{"formula": "(010) MoW2 surface", "sg": "Fmmm, orthorhombic", "case": "slab thickness = 6.8 Å", "xc": "PET-OMat-S (machine-learned potential)", "E_surf [J m-2]": 3.09}
{"formula": "PbO", "sg": "P4/nmm", "case": "sheet, 2 layers", "xc": "HSE06@PBE", "computed VBM–CBM gap [eV]": 2.93, "measured": "bulk PbO (tetragonal, P4/nmm): band gap 1.9 eV (indirect)"}
{"formula": "Al3In2CuO8", "sg": "P1, triclinic", "case": "tin-on-indium substitution (Sn_In) (site 2 of 2), 1 in every 4 substituted", "xc": "PET-OMat-S (machine-learned potential)", "substitution energy [eV]": 1.13}
{"formula": "ordered InTe0.5S0.5", "case": "freestanding sheet", "xc": "r2SCAN meta-GGA", "formation energy from the elements [eV per atom]": -0.56}
{"formula": "(010) Ge2SiN4 surface", "sg": "P21/m, monoclinic", "case": "slab thickness = 7.6 Å", "xc": "DFT-LDA", "remark": "doubtful: it includes the strain energy of another functional's geometry", "E_surf [J m-2]": 2.55}
{"formula": "(010) ordered Mg0.5Zn0.5O surface", "sg": "Pmc21, orthorhombic", "case": "slab thickness = 11.2 Å", "xc": "HSE06@PBE", "computed VBM–CBM gap [eV]": 3.51, "measured": "Mg0.5Zn0.5O (alloy): band gap 4.5 eV (film, metastable solid solution)"}
{"formula": "half-Heusler CoMnSb", "sg": "F-43m, cubic", "case": "nickel-on-cobalt substitution (Ni_Co), 1 in every 8 substituted", "xc": "GGA-PBE", "substitution energy [eV]": -0.32}
{"formula": "palladium monosilicide (PdSi)", "sg": "P213, cubic", "case": "(001)-oriented surface, slab thickness = 4.9 Å", "xc": "MACE-MPA-0 (machine-learned potential)", "E_surf [J m-2]": 0.66}
{"formula": "Zn2MgSrRb4F12", "sg": "I4/mmm, tetragonal", "xc": "revPBE+D3(BJ)", "remark": "doubtful", "reciprocal of the direction-averaged inverse hole effective mass [m₀]": 1.401}
{"formula": "1T-platinum diselenide", "sg": "P-3m1, trigonal", "case": "freestanding sheet, 2 layers thick", "xc": "rev-vdW-DF2", "cleavage energy E_cl [J m-2]": 0.46}
{"formula": "SnAgAu2", "sg": "P-6m2, hexagonal", "case": "aluminum-on-tin substitution (Al_Sn), 1 in every 8 substituted", "xc": "PET-OMAD-S (machine-learned potential)", "substitution energy [eV]": -0.19}
{"formula": "(010) HgCd2STe2 surface", "sg": "Imm2, orthorhombic", "case": "slab thickness = 4.5 Å", "xc": "GGA-PBEsol", "electron affinity [eV]": 3.76}
{"formula": "(0001) hexagonal tantalum disilicide surface", "case": "slab thickness = 11.0 Å", "xc": "GGA-PBEsol", "remark": "doubtful: it includes the strain energy of another functional's geometry", "E_surf [J m-2]": 2.65}
{"formula": "Ga6TeSe5", "case": "freestanding sheet", "xc": "HSE06@PBE", "computed VBM–CBM gap [eV]": 2.60}
{"formula": "Al6Te3Se2S", "case": "freestanding sheet", "xc": "LAK", "remark": "doubtful", "electron affinity [eV]": 3.31}
{"formula": "(0001) bismuth-I surface", "case": "slab thickness = 15.3 Å", "xc": "GGA-PBE", "remark": "doubtful", "DOS within ~0.2 eV of E_F [states/eV per atom]": 0.134}
{"formula": "Al5Mo3", "sg": "Pmmm, orthorhombic", "case": "niobium-on-molybdenum substitution (Nb_Mo) (next to 8 Al and 4 Mo), Nb doping level: 8.33%", "xc": "GGA-PBEsol", "DOS within ~0.4 eV of E_F [states/eV per atom]": 0.634}
{"formula": "(100) MnP-type iridium monosilicide surface", "case": "slab thickness = 5.5 Å", "xc": "rev-vdW-DF2", "remark": "doubtful: it includes the strain energy of another functional's geometry", "E_surf [J m-2]": 2.85}
{"formula": "InGaAlP3", "sg": "P3m1", "case": "(11-20) surface, 4.0 Å film", "xc": "DFT-LDA", "remark": "doubtful: it includes the strain energy of another functional's geometry", "E_surf [J m-2]": 0.75}
{"formula": "(110) PtMnSb surface", "sg": "F-43m, cubic", "case": "slab thickness = 6.6 Å", "xc": "BLYP", "remark": "doubtful: it includes the strain energy of another functional's geometry", "E_surf [J m-2]": 0.71}
{"formula": "(10-10) Al3Ni2Co surface", "sg": "P-3m1, trigonal", "case": "slab thickness = 17.5 Å", "xc": "GGA-PBEsol", "DOS within ~0.2 eV of E_F [states/eV per atom]": 0.642}
{"formula": "(11-20) GaInNAs surface", "sg": "R3m, rhombohedral", "case": "slab thickness = 7.6 Å", "xc": "GGA-PBE", "average nearest-neighbor distance [Å]": 2.104, "slab thickness d between the centres of the outermost atoms [Å]": 6.793, "shortest interatomic distance [Å]": 1.873}
{"formula": "Nb2O5", "sg": "Pmmn", "case": "(010) surface, 6.4 Å film", "xc": "GGA-PBEsol", "remark": "doubtful: it includes the strain energy of another functional's geometry", "E_surf [J m-2]": 0.81}
{"formula": "Al2SrSi2", "case": "(11-20)-cut slab, slab thickness of about 8 Å, surface indexed in the ordered cell", "xc": "GGA-PBE", "computed minimum vertical band gap [eV]": 0.824}